## Ca-Cu-Zn compound CaCuZn2 in Cmcm, #63
r2SCAN meta-GGA results
unscreened plasma energy of free electrons: 5.55 eV
least unscreened plasma energy over polarisations: 3.76 eV
lowest plasmon: 11.14 eV
plasmonic quality −ε1/ε2 at 633 nm: 1.0
sunlight absorbed by an opaque piece: 30 %
daylight through a 10 nm film: 38 %

## calcium gold indium germanide Ca2Au3InGe4 in P-4m2, #115
r2SCAN meta-GGA results
colour CIELAB (L*): 76
colour CIELAB (a*): 1
colour CIELAB (b*): 0.00
colour CIELAB (C*): 1

## thallium indium chloride TlInCl2 in Amm2, #38
r2SCAN meta-GGA results
r2SCAN gap without the coupling: 1.78 eV

## RbKSb2S4 in C2, #5
r²SCAN+rVV10 results
shear modulus: 7.0 GPa
Young's modulus: 18.7 GPa
Poisson ratio: 0.34
density: 3.41 g/cm³
hydrostatic bulk modulus: 16.7 GPa
universal anisotropy index: 14